{"formula": "β-Si₃N₄(0001) slab whose surface carries 6.0 F atoms and 6.0 NH species per nm²", "case": "etch step (*N)SiF3 + *Si-F → *N-*Si + SiF4(g), where the two that stay were already bonded before the step (SiF4 leaving, with a neighbour's F; once the site has reacted with 2 HF), 1.50 nm² surface cell", "xc": "ωB97M-V//r2SCAN+rVV10 with a CCSD(T) cluster correction", "remark": "r2SCAN+rVV10 missed its lab check on desorption", "net reaction energy after product desorption [eV]": 3.18}
{"formula": "amorphous Al₂O₃ bearing 7.2 OH groups per square nanometer", "case": "surface Al atom (bonded to 4 O, and to O of the adsorbate; 1.8 Å below the adsorbate-free surface's top heavy atom) beside reacted MeSO3H (split into CH3O3S (on Al) and H (on O)), surface coverage 0.90 nm⁻²", "xc": "HSE06 ΔSCF on r2SCAN+rVV10 geometries", "remark": "its lab check passed, but had no case like this; one small patch, and a learned potential made the glass; the surface is metastable, as it has a lower form; other products may be lower", "Al 2p3/2 binding energy shift relative to the substrate peak [eV]": 0.56}
{"formula": "regular Si atom (as a self-trapping site) near the interface of monoclinic HfO2(001) on amorphous SiO2", "case": "0.6 Å into the amorphous SiO2 from interface 1, at a site bonded to 4 O, Fermi level at the VBM of monoclinic HfO2", "xc": "HISS", "remark": "one site in one model; the carrier is trapped on other atoms nearby; not checked against measurements", "E_f(+2) vs. as-built neutral site [eV]": -3.27, "E_f(+1) vs. as-built neutral site [eV]": -1.38, "E_f(-1) vs. as-built neutral site [eV]": 6.42}
{"formula": "the gas-phase ligand exchange CuCl + Si2H6 → CuH + SiH3SiH2Cl", "xc": "transition-state theory with Eckart tunneling on r2SCAN-D4//ωB97X-D3(BJ)", "remark": "not checked against measurements", "log10 k_HPL at 100 °C (k in cm³/molecule/s)": -12.7, "log10 k_HPL at 200 °C (k in cm³/molecule/s)": -11.9, "log10 k_HPL at 300 °C (k in cm³/molecule/s)": -11.4, "log10 k_HPL at 400 °C (k in cm³/molecule/s)": -11.1}
{"formula": "a-In–Ga–Zn–O with cation ratio In:Ga:Zn = 2:1:1", "case": "O atom (of a hydroxyl; neighbours Ga at 1.94 Å (which has 5 O), In at 2.20 Å (6 O); H at 0.985 Å; 0.99 Å from the defect) at interstitial H (charge -1; as a hydroxyl; nearest metals Ga at 2.5 Å, Ga at 2.6 Å, In at 2.7 Å, In at 2.7 Å and In at 2.8 Å)", "xc": "r2SCAN ΔSCF", "remark": "a learned potential made the glass; metals trap two of the electrons, and in HSE06 such forms are almost never as stable as charge +1; includes a lasting rearrangement of the glass; without the cell's charged background, about 0.2 eV higher per unit of positive charge", "O 1s core-level binding energy shift relative to the O average in the defect-free film [eV]": 0.63}
{"formula": "3-atom titanium nucleus on the clean InP(110) surface", "case": "lowest-energy motif found, surface reactions not excluded", "xc": "PBEsol", "remark": "the same calculation in r2SCAN+rVV10 missed its lab check; may include a change of the surface itself; an atom lies within the surface; it reacts with the surface, and a lower structure may well be missing", "per-atom dissociation energy of the supported cluster into isolated adatoms [eV]": 0.96, "energy per atom above the bulk-metal reference [eV]": -0.09, "Eb = (E_slab + n E_atom − E_cluster/slab)/n [eV]": 5.91}
{"formula": "splitting of SiH₃SiH* into SiH₃* and SiH* on the NbSi₂(101̄2) surface with silicon as the outermost layer", "xc": "rev-vdW-DF2", "remark": "this method missed its lab check", "activation energy (Ea) relative to the adsorbed reactant state [eV]": 0.53}
{"formula": "amorphous In-Ga-Zn oxide (In:Ga:Zn = 5:1:3)", "case": "O atom (bonded to 2 In and 1 Ga; 3.67 Å from the defect) at an O vacancy holding one H (charge -1; as H on metal; the missing O was bonded to 1 Ga and 2 Zn; nearest metals Zn at 2.0 Å, Zn at 2.0 Å, Ga at 2.1 Å, In at 2.6 Å and Ga at 3.3 Å)", "xc": "r²SCAN", "remark": "not checked against measurements; a learned potential made the glass; metals trap two of the electrons, and in HSE06 such forms are almost never as stable as charge +1; without the cell's charged background, about 0.2 eV higher per unit of positive charge; with the core hole its sign may differ", "initial-state contribution to the O 1s binding energy shift from the average over O atoms in the defect-free film [eV]": -0.56, "initial-state ΔBE(O 1s) vs. the same atom without the defect [eV]": 0.01}